First-principles data

We ran RPBE ΔSCF on r²SCAN+rVV10 geometries on a surface Ni atom (bonded to 4 Si, and to I and Ti of the adsorbate; 0.2 Å above the adsorbate-free surface's top heavy atom) beside reacted TiI4 (split into I2Ti (on Ni and Si), I (on Si) and I (on Ni)) on clean (010) face of orthorhombic NiSi (Pnma, shortest axis b) (adsorbate coverage of 0.89 per nm²) (remark: its lab check passed, but had no case like this; the thin slab distorts; the surface is metastable, as it has a lower form; other products may be lower) and found that its XPS chemical shift of Ni 2p3/2 from the substrate component is -0.71 eV.
We ran rev-vdW-DF2 on dissociation of adsorbed H₂ into 2 adsorbed H atoms on Ru(0001) at a Cl precoverage of 6.9 nm⁻² (A = 1.02 nm²) (remark: this method missed its lab check on clean surfaces' barriers) and found that its E_TS − E_IS, with the adsorbed reactant as initial state is 0.10 eV and its reverse activation barrier from the separately adsorbed products is 0.63 eV.
When cleavage along a (111) plane doped with Co at Rh sites in Rh (Fm3̄m) (Co coverage 4.0 atoms nm⁻² or 1 per 4 primitive 1×1 cells, no net cell charge, cleavage through a 2.19 Å interlayer gap) is calculated with PBEsol on rescaled r²SCAN geometries (remark: not checked against measurements), the change in rigid work of separation per Co atom relative to the pure crystal is 0.04 eV, the σ_max of the rigid traction–separation curve (estimated at the r²SCAN peak position) is 37.2 GPa and the relative shift of the maximum traction from the pure-crystal value, estimated at the opening of maximum traction in r2SCAN is -1.6 %.
When an O dangling bond (backed by one Si) with F in place of the O near the interface of SiO2 on Si0.75Ge0.25(001) strained to Si (distance from interface 1 into the amorphous SiO₂: 5.4 Å) is calculated with DFT-r2SCAN (remark: one site in one model; not checked against measurements), the ΔE of passivation with F₂ and O₂ molecular references at E_F = E_midgap(Si₀.₇₅Ge₀.₂₅), negative = exothermic is -2.81 eV.
When the reaction 1/2 Cl2(g) → Cl(surface) on Cl-covered Ir(100) at a coverage of 13.6 Cl atoms/nm², starting from the clean surface (cell area 1.18 nm²) is calculated with rev-vdW-DF2//r²SCAN+rVV10 (remark: r2SCAN+rVV10 missed its lab check; a rebuilt layer, which a real surface needn't reach), the coverage-averaged reaction energy, 0 → this coverage is -1.38 eV and the mean reaction energy between 10.2 nm⁻² and this coverage is -0.43 eV.
We ran RPBE//rev-vdW-DF2 on Al(CH₂CHCH₂)(CH₃)(ads) on Ni₂Al₃(101̄1) with Al termination (remark: the same calculation in rev-vdW-DF2 missed its lab check) and found that its reaction energy of formation from solid aluminum, gaseous CH₄ and gaseous H₂ is 3.40 eV.
When a Zn atom (bonded to 4 O; 3.38 Å from the defect) at an O vacancy (charge +2; the missing O was bonded to 1 Ga and 3 Zn; nearest metals Zn at 2.3 Å, Zn at 2.4 Å, Zn at 2.6 Å, Ga at 3.0 Å and Zn at 3.4 Å) in amorphous 2:1:3 indium-gallium-zinc oxide is calculated with LAK on r²SCAN geometries (remark: such values missed their lab check; a learned potential made the glass), the QCC C_Q for Zn-67 is 14.2 MHz.
We ran DFT-PBEsol on randomly placed Br atoms on Mo sites in Mo (Im-3m) (6.0 per 100 lattice sites) and found that its mass density is 10.3 g/cm³ and its ΔV/V_0 vs. the defect-free crystal with equal site count (uncertainty ≥ 0.5 percentage points) is 0.6 %.
We ran ωB97X-D3(BJ) on the reactant complex (RC) for InCl₃ + CH₃C(O)OH → In(CH₃C(O)O)Cl₂ + HCl (protolysis, gas phase) (calculated as a singlet) and found that its scissile In–Cl bond distance is 2.36 Å, its Mayer bond order (MBO) of the In–Cl bond cleaved during the reaction is 0.82, its scissile H–O bond distance is 0.99 Å, its Mayer bond order (MBO) of the H–O bond cleaved during the reaction is 0.87, its indium–oxygen distance for the bond that the reaction forms is 2.20 Å and its Mayer bond order of the In–O bond formed in the reaction is 0.36.
We ran DFT-PBEsol on zinc replacing tantalum at the 71-degree mixed (1/2)⟨111⟩ dislocation in Ta (Im3̄m) (Burgers vector b = 1/2⟨111⟩, ξ = ⟨111⟩, glide on (110), linear defect density of 1 per 8.5 Å) and found that its shortest interatomic distance to Zn in the bulk crystal is 2.84 Å and its Löwdin partial charge of Zn in bulk material is 1.11 e.
When a Zn atom (bonded to 5 O at 2.01 to 2.25 Å) in amorphous Ga-Zn oxide (Ga:Zn = 1:1) (defect-free, quenched sample 7) is calculated with DFT-r2SCAN (remark: such values missed their lab check; a learned potential made the glass), the QCC C_Q for Zn-67 is 14.7 MHz and the asymmetry η_Q of the quadrupole coupling tensor is 0.42.
When Si₃H₈* → SiH₃SiH₂* + SiH₃* on silicon-terminated tetragonal MoSi₂(112) with 5.6 preadsorbed I/nm² (A = 1.24 nm²) is calculated with harmonic transition-state theory on optB88-vdW//rev-vdW-DF2 (remark: the same calculation in rev-vdW-DF2 missed its lab check on clean surfaces' barriers; the surface itself rearranges; the barrier may be far too high, as the path may not begin at the reactant's lowest pose; the layer rearranges into a higher form than its reference, and a lower one may exist; the search may have missed a lower arrangement of the layer; only an estimate, as no saddle converged), the 200 °C forward rate constant, log10(k/s⁻¹) is -17.0, the 300 °C forward rate constant, log10(k/s⁻¹) is -12.2 and the 400 °C forward rate constant, log10(k/s⁻¹) is -8.8.
When C diffusion along the coincidence interface of Mo(110) with Si-terminated 3C-SiC(111) (6:5 supercell match, relative rotation 19.5°, with the strain (2.3% and 0.2%) applied to SiC) is calculated with DFT-PBEsol (remark: the same calculation in r2SCAN missed its lab check; an idealized interface), the ΔE_seg (reference: most stable solute site in bulk Mo, negative = segregation favored) is -1.55 eV.
We ran PBEsol on HSE06 geometries on C on Si's site next to Hf on Si's site in β-Si3N4 (P63/m) (charge -1, spin 1/2, about Cs symmetry, nucleus: Si with 4 N at 1.69 to 1.73 Å, 2.68 Å from the atom with the most spin) and found that its spin density integrated over the atom's Voronoi cell is 0.027 electrons.
When an O atom (neighbours Ga at 1.92 Å (which has 6 O), In at 2.19 Å (5 O), In at 2.22 Å (6 O), In at 2.27 Å (6 O); 3.49 Å from the defect) at an O vacancy holding one H (charge +1; as H on metal; the missing O was bonded to 2 In and 2 Ga; nearest metals In at 1.9 Å, Ga at 2.0 Å, In at 2.1 Å, Ga at 2.9 Å and Ga at 3.6 Å) in amorphous In-Ga oxide (In:Ga = 2:1) is calculated with HSE06 ΔSCF on r²SCAN geometries (remark: not checked against measurements; a learned potential made the glass; includes a lasting rearrangement of the glass; without the cell's charged background, about 0.2 eV higher per unit of positive charge), the O 1s core-level shift (CLS) from the mean O binding energy in the pristine film is -0.45 eV.
When O2 Ti1 (I4₁/amd) (anatase-type lattice, resolved shear along [100] on the (011) plane, with the other five stress components relaxed) is calculated with DFT-r2SCAN, the strain perpendicular to the slip plane at a shear strain of 14.9% is -0.8 %, the strain perpendicular to the slip plane at a shear strain of 15.3% is -1.0 %, the strain perpendicular to the slip plane at a shear strain of 15.8% is -2.3 % and the strain perpendicular to the slip plane at a shear strain of 17.5% is -2.7 %.
When the recoil ejection of HCl from the surface of rearranged form of bare monoclinic HfO2(001), then modified (added HCl: 8.5 per nm²) (HCl kicked as a whole along the outward surface normal, no covalent bonds to the surface, Cl outermost, 1.06 nm² cell, 0 K) is calculated with DFT-r2SCAN, the d_Cl–H (intragroup, before kick) is 1.29 Å, the H-Cl distance at its nearest contact with the surface (before the kick) is 2.28 Å, the net Bader (AIM) charge on the group in the pre-recoil state is -0.03 e and the q_Bader of the kicked Cl (before the kick) is -0.39 e.
When Oᵢ–Zr_In in bixbyite In₂O₃ (most favourable atomic arrangement for each defect charge) is calculated with DFT-r2SCAN (remark: not checked against measurements), the relaxation volume for q = +1, E_F at the VBM is 7.3 Å³, the charge-state +1 relaxation volume, Fermi level pinned to the conduction band edge is 12.7 Å³, the lowest (most negative or least positive) strain derivative of the formation energy among defect orientations, (001) biaxial tension, charge state +1, Fermi level at the valence band maximum is -98 meV/%, the (dE_f/dε_∥)_max over orientations, (001) biaxial strain, tension positive, q = +1, E_F = E_VBM is -47 meV/%, the minimum ∂E_form/∂ε over orientations, uniaxial tension along [110] with lateral relaxation, charge state +1, Fermi level at E_v is -56 meV/% and the strain coefficient of the formation energy (tension positive) for uniaxial loading along [110] with free lateral relaxation, most positive over orientations, charge +1, Fermi level at E_V is -7 meV/%.
When an O atom (bonded to 1 In, 1 Ga and 1 Zn; 3.83 Å from the defect) at an O vacancy holding one H (charge -1; as H on metal; the missing O was bonded to 3 In and 1 Zn; nearest metals In at 2.1 Å, Zn at 2.3 Å, In at 2.4 Å, In at 2.4 Å and In at 3.1 Å) in amorphous 1:3:6 indium-gallium-zinc oxide is calculated with LAK on r²SCAN geometries (remark: such values missed their lab check; a learned potential made the glass; it may ionize in a larger cell; metals trap two of the electrons, and in HSE06 such forms are almost never as stable as charge +1), the ¹⁷O QCC (C_Q) is 4.41 MHz.
We ran PBEsol on HSE06 geometries on Ti_Al–Be_Al in wurtzite AlN (charge +1, spin 1/2, about Cs symmetry, nucleus: N with 4 Al at 1.89 to 1.90 Å, 2.89 Å from the atom with the most spin, mean of 2 alike) and found that its ¹⁴N Fermi contact hyperfine constant is 2.31 MHz, its ¹⁴N anisotropic hyperfine constant b (A∥ = a + 2b) is 3.04 MHz, its quadrupolar coupling constant C_Q for nitrogen-14 is 0.32 MHz and its spin density integrated over the atom's Voronoi cell is 0.057 electrons.
When the reaction S(g) → S(surface) on initially bare 4H-SiC(11-20), after adsorbing 0.9 S per nm² (1.07 nm² cell) is calculated with RPBE//r²SCAN+rVV10 (remark: r2SCAN+rVV10 missed its lab check on metals), the coverage-averaged reaction energy, 0 → this coverage is -4.07 eV.
We ran r²SCAN+rVV10 on Bi-substituted h-BN monolayer with an adjacent V_N, Bi on the B sublattice, free-standing (remark: such values missed their lab check) and found that its (0/+) thermodynamic transition level above the valence band edge is 1.22 eV, its (+1/0) transition level referenced to vacuum is -4.82 eV, its (-/0) thermodynamic transition level above the valence band edge is 3.33 eV and its (0/-1) transition level referenced to vacuum is -2.72 eV.
We ran DFT-r2SCAN on cleavage along a (111) plane doped with Sn at Cu sites in Cu (Fm3̄m) (Sn coverage 9.04 atoms nm⁻² or 1 per 2 primitive 1×1 cells, no net cell charge, cleavage through a 2.06 Å interlayer gap) (remark: not checked against measurements; the guests by themselves already part the crystal) and found that its relaxed cleavage energy (sum over both faces) is 1.292 J/m2.
We ran LAK on r²SCAN geometries on an O atom (bonded to 2 Ga and 1 Zn; 2.93 Å from the defect) at interstitial H (charge -1; as H on metal; nearest metals Zn at 1.7 Å, Ga at 1.7 Å, Zn at 2.5 Å, Ga at 2.9 Å and Ga at 3.1 Å) in amorphous oxide of Ga and Zn in the atomic ratio 5:1 (remark: such values missed their lab check; a learned potential made the glass; usually not the lowest form at this charge) and found that its ¹⁷O QCC (C_Q) is 4.93 MHz.